First-principles data

Crystal & Symmetry & Method & Electron band mass [m_0] \\
\hline
monoclinic NaH$_4$PO$_5$ & P2$_1$/m, no. 11 & PBEsol & 0.51 \\